DFT results

Formula  Space group  System  Theory  Result
IrPd3Ni4Si8  Cm  -  HSE06  electronic density of states near the Fermi level (within about 0.4 eV) 0.215 states/eV per atom
tetragonal Mg<sub>2</sub>LaInSi  I4mm, #107  -  r2SCAN  electronic density of states near the Fermi level (within about 0.4 eV) 0.460 states/eV per atom
hexagonal ScAgZn<sub>4</sub>  P6<sub>3</sub>mc, #186  -  vdW-DF2  electronic density of states near the Fermi level (within about 0.4 eV) 0.558 states/eV per atom
V3RuNi3Si5  R3m  Ta substituting for V (site 2 of 3), 1 in 9  PBEsol  electronic density of states near the Fermi level (within about 0.4 eV) 0.631 states/eV per atom; total spin magnetic moment of the cell 0.000 μB; highest spin moment of any atom 0.000 μB; degree of spin polarisation around E<sub>F</sub> 0.12 %
hexagonal vanadium diboride  -  -  LAK  electronic density of states near the Fermi level (within about 0.4 eV) 0.382 states/eV per atom
tetragonal Fe<sub>6</sub>Co<sub>2</sub>Pd<sub>3</sub>Ni  P4mm, #99  chromium replacing iron (Cr<sub>Fe</sub>) (site 3 of 6), 16.7% Cr substitution  PBEsol  electronic density of states near the Fermi level (within about 0.4 eV) 0.958 states/eV per atom; degree of spin polarisation around E<sub>F</sub> -36.24 %; total spin magnetic moment of the cell 17.72 μB; highest spin moment of any atom 2.870 μB
tetragonal Sr<sub>2</sub>NiH<sub>5</sub>  I4mm, #107  neutral hydrogen vacancy defect (Vac<sub>H</sub>) (site 2 of 2), supercell size: 32 atoms  PBEsol  electronic density of states near the Fermi level (within about 0.4 eV) 0.206 states/eV per atom; degree of spin polarisation around E<sub>F</sub> 0.62 %; total spin magnetic moment of the cell 0.927 μB; highest spin moment of any atom 0.371 μB
trigonal tantalum disilicide  P3<sub>2</sub>12, #153  potassium replacing tantalum (K<sub>Ta</sub>), on 1 of 9 sublattice sites  r²SCAN+rVV10  electronic density of states near the Fermi level (within about 0.4 eV) 0.273 states/eV per atom
monoclinic TiZr<sub>2</sub>TaSe<sub>8</sub>  P2/m, #10  -  HSE06+D3(BJ)  electronic density of states near the Fermi level (within about 0.4 eV) 0.257 states/eV per atom
tetragonal TiTa<sub>3</sub>  P4/mmm, #123  neutral tantalum vacancy defect (Vac<sub>Ta</sub>) (next to 8 Ta), supercell size: 32 atoms  HSE06  electronic density of states near the Fermi level (within about 0.4 eV) 1.134 states/eV per atom
tetragonal Ta<sub>2</sub>Ni<sub>9</sub>Al  P4/mmm, #123  -  PBEsol  electronic density of states near the Fermi level (within about 0.4 eV) 0.833 states/eV per atom
SrCa2Au  Pnma  -  TM  electronic density of states near the Fermi level (within about 0.4 eV) 0.943 states/eV per atom